Relaxed structures from a DFT study of the Ga vacancy at the Ga core of the 30° Shockley partial in GaP (F-43m)

They can include metastable forms and reference structures, such as a clean host or a free molecule. Learned potentials proposed many of the starting structures, and made any amorphous part.

The defect in the perfect supercell (Ga287P288, net moment 1 μB), relaxed in r2SCAN:
575
Lattice="20.0321 -18.8864 0 20.0321 18.8864 0 0 0 15.4207" pbc="T T T"
P 20.03 -16.53 0.003
Ga 22.258 -15.739 0
P 15.584 -13.379 0.001
Ga 17.811 -12.591 0
P 11.129 -10.23 0.004
Ga 13.356 -9.443 0.001
P 13.356 -7.083 0.001
Ga 8.895 -6.297 0.004
P 35.567 -3.978 0.035
P 8.897 -3.936 0.003
Ga 4.438 -3.151 0.007
Ga 11.124 -3.149 0
P 4.444 -0.789 0.004
P 11.126 -0.789 -0.001
P 37.822 -0.802 0.011
Ga 6.671 -0.001 0.001
Ga 33.389 -0.005 0.003
Ga 40.05 -0.008 0.006
P 20.03 2.362 0.003
P 33.387 2.357 -0.001
Ga 22.255 3.15 0.002
Ga 35.614 3.146 0.003
Ga 15.577 3.152 0.001
P 15.574 5.513 0.005
P 22.253 5.51 0.01
P 28.936 5.505 0.003
Ga 17.797 6.304 0.014
Ga 24.479 6.296 0.007
Ga 31.162 6.295 0.003
P 17.784 8.662 0.025
P 24.476 8.656 0.012
Ga 20.009 9.441 0.022
Ga 26.703 9.441 0.008
P 19.991 11.801 0.028
P 26.698 11.802 0.009
Ga 22.224 12.588 0.014
P 22.241 14.949 0.012
Ga 17.763 15.715 0.019
Ga 13.373 9.594 0.051
Ga 15.13 12.536 0.304
Ga 32.767 -6.364 1.667
P 30.329 -7.063 1.812
Ga 18.925 -15.732 1.93
P 18.928 -13.372 1.927
P 25.611 -13.369 1.922
Ga 14.47 -12.591 1.929
Ga 21.155 -12.586 1.924
P 14.471 -10.23 1.928
P 21.161 -10.225 1.921
P 27.863 -10.213 1.912
Ga 10.013 -9.444 1.932
Ga 16.698 -9.443 1.925
Ga 23.39 -9.438 1.916
P 10.011 -7.083 1.932
P 16.7 -7.082 1.924
P 23.413 -7.078 1.906
Ga 12.239 -6.296 1.929
Ga 18.928 -6.294 1.92
Ga 25.653 -6.297 1.894
P 32.326 -3.987 1.892
P 5.555 -3.937 1.934
P 12.239 -3.936 1.927
P 18.922 -3.933 1.922
P 25.613 -3.936 1.907
Ga 7.782 -3.15 1.93
Ga 14.466 -3.149 1.925
Ga 21.149 -3.146 1.918
Ga 27.837 -3.149 1.906
Ga 34.501 -3.104 1.932
P 1.106 -0.788 1.933
P 7.785 -0.788 1.928
P 14.466 -0.788 1.925
P 21.145 -0.785 1.923
P 27.831 -0.79 1.911
P 34.507 -0.757 1.939
Ga 3.333 0.001 1.931
Ga 10.012 0 1.926
Ga 16.691 0.002 1.925
Ga 23.371 0.002 1.92
Ga 30.063 -0.024 1.907
Ga 36.732 0.012 1.937
P 30.056 2.343 1.917
P 3.341 2.363 1.928
P 10.015 2.361 1.923
P 16.69 2.362 1.929
P 23.369 2.363 1.928
P 36.732 2.37 1.932
Ga 25.595 3.149 1.926
Ga 32.276 3.146 1.927
Ga 5.568 3.153 1.925
Ga 12.24 3.151 1.924
Ga 18.915 3.151 1.932
P 12.244 5.511 1.921
P 18.913 5.511 1.94
P 25.594 5.51 1.933
P 32.276 5.507 1.929
Ga 7.808 6.309 1.919
Ga 14.469 6.298 1.937
Ga 21.138 6.298 1.939
Ga 27.821 6.294 1.93
P 14.471 8.65 1.944
P 21.134 8.658 1.946
P 27.819 8.655 1.935
Ga 23.359 9.443 1.94
Ga 10.064 9.473 1.893
P 23.35 11.804 1.94
Ga 25.58 12.588 1.936
P 18.901 14.948 1.942
Ga 21.128 15.736 1.938
Ga 16.685 9.439 1.972
P 16.662 11.793 1.987
Ga 18.881 12.588 1.953
Ga 29.078 -6.305 3.736
Ga 24.496 -12.585 3.848
P 24.507 -10.222 3.841
Ga 20.043 -9.44 3.847
Ga 26.737 -9.435 3.831
P 20.051 -7.079 3.843
P 26.806 -7.075 3.798
Ga 22.282 -6.295 3.832
P 22.267 -3.933 3.841
P 28.967 -3.945 3.815
Ga 31.193 -3.173 3.805
Ga 17.807 -3.146 3.85
Ga 24.493 -3.148 3.833
P 24.488 -0.787 3.843
P 31.176 -0.803 3.835
Ga 26.715 0 3.84
P 26.711 2.36 3.85
Ga 28.94 3.141 3.845
P 8.911 5.511 3.848
Ga 11.136 6.302 3.848
P 11.149 8.661 3.837
P 13.404 11.791 3.85
P 20.036 -16.522 3.858
Ga 22.262 -15.735 3.855
P 15.586 -13.373 3.857
P 22.268 -13.372 3.852
Ga 17.813 -12.587 3.854
P 11.128 -10.23 3.859
P 17.815 -10.226 3.852
Ga 13.356 -9.443 3.856
P 13.355 -7.082 3.856
Ga 8.893 -6.297 3.86
Ga 15.583 -6.296 3.853
P 8.896 -3.936 3.858
P 15.581 -3.935 3.852
P 35.612 -3.941 3.86
Ga 4.441 -3.149 3.861
Ga 11.124 -3.149 3.855
P 4.447 -0.787 3.858
P 11.125 -0.788 3.854
P 17.805 -0.785 3.854
P 37.84 -0.784 3.864
Ga -0.001 0.003 3.862
Ga 6.673 0 3.855
Ga 13.352 0 3.853
Ga 20.031 0.002 3.852
Ga 33.39 0.012 3.861
P 6.678 2.361 3.853
P 13.353 2.36 3.852
P 20.029 2.363 3.859
P 33.389 2.37 3.859
Ga 8.904 3.15 3.851
Ga 15.58 3.146 3.861
Ga 22.255 3.15 3.857
Ga 35.617 3.153 3.859
P 15.581 5.503 3.868
P 22.252 5.511 3.866
P 28.937 5.503 3.855
Ga 17.804 6.292 3.875
Ga 24.478 6.298 3.862
Ga 31.162 6.295 3.857
P 17.807 8.65 3.889
P 24.475 8.659 3.868
Ga 13.384 9.439 3.872
Ga 20.025 9.444 3.879
Ga 26.702 9.442 3.863
P 20.013 11.805 3.882
P 26.696 11.803 3.865
Ga 15.614 12.57 3.936
Ga 22.239 12.589 3.873
P 22.247 14.951 3.865
Ga 17.797 15.739 3.871
P 30.075 -7.086 5.732
Ga 25.645 -6.296 5.725
Ga 32.294 -6.297 5.749
Ga 27.838 -3.155 5.741
Ga 18.923 -15.735 5.785
P 18.926 -13.374 5.782
P 25.602 -13.377 5.777
Ga 14.471 -12.588 5.785
Ga 21.153 -12.587 5.778
P 14.472 -10.227 5.784
P 21.158 -10.226 5.774
P 27.835 -10.229 5.765
Ga 16.7 -9.441 5.78
Ga 23.386 -9.44 5.766
P 10.008 -7.083 5.789
P 16.703 -7.081 5.778
P 23.408 -7.079 5.753
Ga 12.238 -6.297 5.785
Ga 18.932 -6.295 5.772
P 5.555 -3.936 5.79
P 12.238 -3.936 5.783
P 18.923 -3.934 5.775
P 25.611 -3.936 5.755
P 32.286 -3.937 5.754
Ga 7.782 -3.15 5.786
Ga 14.466 -3.149 5.781
Ga 21.149 -3.147 5.769
Ga 34.509 -3.147 5.78
P 1.111 -0.785 5.79
P 7.785 -0.788 5.784
P 14.466 -0.788 5.781
P 21.147 -0.786 5.777
P 27.83 -0.792 5.761
P 34.503 -0.784 5.785
Ga 3.337 0.001 5.787
Ga 10.012 -0.001 5.782
Ga 16.692 0.001 5.784
Ga 23.373 0.001 5.772
Ga 30.055 -0.004 5.757
Ga 36.727 0.004 5.788
P 3.34 2.362 5.783
P 10.015 2.36 5.779
P 16.691 2.362 5.792
P 23.37 2.363 5.783
P 30.052 2.358 5.774
P 36.729 2.365 5.786
Ga 5.566 3.148 5.78
Ga 12.241 3.147 5.78
Ga 18.917 3.148 5.791
Ga 25.596 3.15 5.778
Ga 32.275 3.154 5.785
P 12.244 5.508 5.778
P 18.915 5.508 5.803
P 25.594 5.511 5.788
P 32.276 5.513 5.786
Ga 7.796 6.296 5.773
Ga 14.471 6.292 5.795
Ga 21.14 6.298 5.798
Ga 27.822 6.292 5.784
P 14.475 8.649 5.808
P 21.137 8.659 5.808
P 27.818 8.655 5.79
Ga 10.032 9.439 5.756
Ga 16.697 9.44 5.817
Ga 23.362 9.444 5.8
Ga 30.045 9.443 5.787
P 23.352 11.805 5.805
Ga 18.925 12.592 5.825
Ga 25.581 12.589 5.796
P 18.916 14.953 5.799
Ga 21.139 15.74 5.795
P 16.711 11.8 5.862
Ga 28.933 -6.292 7.639
P 20.033 -16.524 7.713
Ga 22.259 -15.738 7.71
P 15.585 -13.375 7.712
P 22.262 -13.377 7.707
Ga 17.812 -12.588 7.71
Ga 24.488 -12.591 7.703
P 11.129 -10.229 7.715
P 17.815 -10.227 7.708
P 24.491 -10.23 7.698
Ga 13.357 -9.443 7.712
Ga 20.044 -9.442 7.703
Ga 26.717 -9.445 7.688
P 13.357 -7.082 7.711
P 20.052 -7.081 7.698
P 26.716 -7.084 7.675
Ga 8.891 -6.297 7.718
Ga 15.586 -6.296 7.707
Ga 22.283 -6.296 7.686
P 8.896 -3.936 7.715
P 15.582 -3.935 7.707
P 22.265 -3.935 7.694
P 28.938 -3.933 7.676
P 35.61 -3.932 7.72
Ga 4.442 -3.15 7.719
Ga 11.123 -3.149 7.711
Ga 17.809 -3.149 7.705
Ga 24.489 -3.15 7.683
Ga 31.159 -3.138 7.662
P 4.446 -0.788 7.715
P 11.125 -0.788 7.71
P 17.808 -0.788 7.709
P 24.488 -0.788 7.697
P 31.163 -0.782 7.691
P 37.837 -0.785 7.717
Ga -0.002 0.001 7.716
Ga 6.673 -0.002 7.712
Ga 13.352 -0.001 7.709
Ga 20.033 0.001 7.708
Ga 26.712 0.001 7.688
Ga 33.389 0.003 7.708
P 6.676 2.359 7.709
P 13.353 2.36 7.709
P 20.031 2.362 7.717
P 26.711 2.361 7.703
P 33.389 2.364 7.711
Ga 8.902 3.146 7.707
Ga 22.257 3.15 7.713
Ga 28.938 3.144 7.704
Ga 15.577 3.153 7.72
Ga 35.615 3.151 7.713
P 8.905 5.507 7.702
P 15.574 5.517 7.732
P 22.253 5.511 7.724
P 28.936 5.506 7.712
Ga 11.13 6.292 7.703
Ga 17.802 6.298 7.733
Ga 24.48 6.297 7.719
Ga 31.162 6.296 7.714
P 11.132 8.654 7.695
P 24.475 8.658 7.728
Ga 13.354 9.444 7.722
Ga 20.024 9.445 7.74
Ga 26.703 9.442 7.72
P 13.355 11.805 7.707
P 26.692 11.803 7.726
Ga 22.24 12.589 7.742
P 22.248 14.951 7.725
Ga 17.804 15.74 7.724
P 17.798 8.659 7.75
P 20.012 11.806 7.764
Ga 15.575 12.595 7.765
Ga 18.921 -15.738 9.641
P 18.924 -13.377 9.638
P 25.597 -13.379 9.632
Ga 14.471 -12.591 9.64
Ga 21.151 -12.59 9.636
P 14.472 -10.23 9.639
P 21.155 -10.229 9.633
P 27.822 -10.233 9.62
Ga 10.014 -9.444 9.643
Ga 16.7 -9.443 9.636
Ga 23.382 -9.444 9.627
P 10.011 -7.083 9.643
P 16.704 -7.082 9.634
P 23.385 -7.082 9.622
P 30.029 -7.086 9.572
Ga 12.24 -6.297 9.639
Ga 18.934 -6.297 9.629
Ga 25.609 -6.293 9.608
Ga 32.228 -6.269 9.588
P 5.553 -3.937 9.649
P 12.24 -3.936 9.638
P 18.925 -3.936 9.632
P 25.594 -3.934 9.614
P 32.267 -3.919 9.593
Ga 7.781 -3.151 9.643
Ga 14.467 -3.149 9.635
Ga 21.152 -3.15 9.627
Ga 27.811 -3.137 9.593
Ga 34.498 -3.143 9.638
P 1.105 -0.789 9.646
P 7.785 -0.789 9.64
P 14.467 -0.788 9.636
P 21.148 -0.789 9.633
P 27.821 -0.781 9.619
P 34.498 -0.785 9.639
Ga 3.332 -0.003 9.643
Ga 10.012 -0.002 9.638
Ga 16.693 0 9.637
Ga 23.374 -0.001 9.628
Ga 30.049 -0.003 9.622
Ga 36.725 0.001 9.643
P 3.336 2.359 9.639
P 10.014 2.36 9.636
P 16.692 2.361 9.643
P 23.372 2.36 9.638
P 30.05 2.358 9.634
P 36.726 2.362 9.641
Ga 5.563 3.146 9.636
Ga 12.241 3.146 9.636
Ga 25.597 3.147 9.635
Ga 32.276 3.146 9.639
Ga 18.917 3.152 9.647
P 12.24 5.509 9.634
P 25.596 5.508 9.643
P 32.276 5.508 9.641
Ga 7.791 6.291 9.628
Ga 27.822 6.293 9.641
P 27.82 8.654 9.646
Ga 10.012 9.437 9.611
P 18.912 5.514 9.661
Ga 14.459 6.314 9.66
Ga 21.138 6.3 9.655
P 14.447 8.69 9.675
P 21.131 8.661 9.669
Ga 16.681 9.449 9.678
Ga 23.358 9.444 9.658
P 16.635 11.809 9.726
P 23.338 11.805 9.677
Ga 18.877 12.588 9.693
Ga 25.573 12.588 9.658
P 18.904 14.95 9.657
Ga 21.132 15.735 9.652
P 26.724 -7.081 11.543
Ga 28.934 -6.268 11.48
P 28.913 -3.919 11.524
Ga 31.132 -3.152 11.499
Ga 24.488 -3.147 11.55
P 11.121 8.651 11.543
P 20.03 -16.528 11.569
Ga 22.257 -15.74 11.567
P 15.583 -13.38 11.568
P 22.263 -13.378 11.564
Ga 17.81 -12.592 11.567
Ga 24.49 -12.59 11.561
P 11.13 -10.23 11.569
P 17.813 -10.23 11.565
P 24.496 -10.228 11.557
Ga 13.357 -9.443 11.567
Ga 20.041 -9.444 11.562
Ga 26.723 -9.443 11.551
P 13.357 -7.082 11.566
P 20.047 -7.082 11.56
Ga 8.895 -6.297 11.571
Ga 15.586 -6.296 11.562
Ga 22.276 -6.296 11.556
P 8.897 -3.936 11.569
P 15.582 -3.935 11.562
P 22.264 -3.935 11.556
P 35.596 -3.937 11.575
Ga 4.435 -3.154 11.576
Ga 11.125 -3.15 11.566
Ga 17.809 -3.149 11.56
P 4.442 -0.791 11.571
P 11.126 -0.789 11.565
P 17.807 -0.788 11.563
P 24.486 -0.787 11.557
P 31.161 -0.795 11.556
P 37.828 -0.791 11.574
Ga 6.67 -0.003 11.568
Ga 13.353 -0.002 11.563
Ga 20.033 0 11.562
Ga 26.71 0 11.553
Ga 33.386 -0.007 11.567
Ga 40.056 -0.003 11.574
P 6.674 2.359 11.564
P 13.353 2.359 11.563
P 20.031 2.361 11.57
P 26.71 2.36 11.563
P 33.387 2.355 11.569
Ga 8.9 3.145 11.563
Ga 22.257 3.148 11.567
Ga 28.937 3.144 11.563
Ga 35.613 3.144 11.57
Ga 15.577 3.152 11.568
P 8.902 5.508 11.558
P 15.573 5.515 11.579
P 22.255 5.508 11.577
P 28.936 5.505 11.569
Ga 11.128 6.285 11.56
Ga 17.794 6.309 11.589
Ga 24.481 6.295 11.573
Ga 31.162 6.295 11.568
P 17.78 8.673 11.613
P 24.477 8.655 11.58
Ga 20.006 9.45 11.597
Ga 26.703 9.441 11.575
Ga 13.328 9.452 11.62
P 19.948 11.809 11.644
P 26.699 11.802 11.578
P 13.231 11.871 11.596
Ga 22.198 12.587 11.606
P 22.236 14.948 11.583
Ga 17.793 15.736 11.583
Ga 15.53 12.595 11.682
P 30.14 -7.016 13.386
P 32.229 -4.05 13.406
Ga 18.913 -15.748 13.497
P 18.921 -13.383 13.494
P 25.611 -13.366 13.488
Ga 14.47 -12.591 13.495
Ga 21.149 -12.593 13.492
P 14.471 -10.23 13.494
P 21.156 -10.23 13.489
P 27.859 -10.197 13.479
Ga 10.014 -9.444 13.498
Ga 16.699 -9.443 13.492
Ga 23.384 -9.443 13.486
P 10.012 -7.083 13.498
P 16.701 -7.082 13.491
P 23.398 -7.081 13.484
Ga 12.241 -6.297 13.494
Ga 18.929 -6.296 13.487
Ga 25.63 -6.293 13.481
P 32.279 -6.319 13.498
P 5.554 -3.938 13.501
P 12.24 -3.936 13.493
P 18.923 -3.935 13.488
P 25.604 -3.934 13.478
Ga 7.781 -3.151 13.497
Ga 34.493 -3.204 13.516
Ga 14.467 -3.149 13.49
Ga 21.149 -3.148 13.485
Ga 27.825 -3.146 13.475
P 1.1 -0.795 13.501
P 7.784 -0.789 13.495
P 14.466 -0.788 13.491
P 21.147 -0.787 13.489
P 27.825 -0.787 13.481
P 34.472 -0.829 13.497
Ga 3.329 -0.003 13.498
Ga 10.011 -0.002 13.492
Ga 16.692 0.001 13.491
Ga 23.372 0.001 13.486
Ga 30.052 -0.009 13.485
Ga 36.707 -0.025 13.503
P 36.717 2.343 13.497
P 3.34 2.361 13.494
P 10.013 2.359 13.49
P 16.691 2.362 13.495
P 23.371 2.361 13.494
P 30.052 2.353 13.491
Ga 12.239 3.144 13.49
Ga 25.596 3.148 13.492
Ga 32.275 3.147 13.494
Ga 5.568 3.154 13.492
Ga 18.916 3.151 13.497
P 12.239 5.504 13.488
P 18.913 5.511 13.508
P 25.595 5.508 13.499
P 32.276 5.508 13.495
Ga 7.81 6.313 13.488
Ga 14.455 6.31 13.504
Ga 21.138 6.297 13.505
Ga 27.822 6.293 13.497
P 14.434 8.675 13.54
P 21.131 8.658 13.515
P 27.82 8.654 13.501
Ga 23.358 9.441 13.508
Ga 10.074 9.451 13.486
Ga 16.644 9.473 13.535
P 23.348 11.802 13.512
Ga 25.579 12.588 13.504
P 18.883 14.941 13.517
Ga 21.118 15.727 13.509
Ga 18.765 12.58 13.582
P 16.468 11.825 13.699
P 22.267 -13.376 15.418
Ga 24.496 -12.586 15.416
P 17.814 -10.229 15.419
P 24.508 -10.223 15.41
Ga 20.042 -9.442 15.416
Ga 26.738 -9.436 15.411
P 20.048 -7.081 15.414
P 26.797 -7.077 15.386
Ga 15.584 -6.296 15.418
Ga 22.277 -6.295 15.41
Ga 29.05 -6.292 15.412
P 15.581 -3.935 15.418
P 22.265 -3.934 15.411
P 28.949 -3.938 15.395
Ga 31.184 -3.206 15.416
Ga 17.808 -3.147 15.415
Ga 24.49 -3.146 15.408
P 17.806 -0.787 15.418
P 24.486 -0.786 15.413
P 31.179 -0.83 15.392
Ga 13.352 -0.001 15.419
Ga 20.031 0.002 15.417
Ga 26.712 0 15.411
P 6.676 2.361 15.419
P 13.353 2.36 15.418
P 26.711 2.36 15.418
Ga 28.938 3.143 15.418
Ga 8.902 3.15 15.417
P 8.911 5.513 15.414
Ga 11.139 6.306 15.411
P 11.174 8.669 15.408
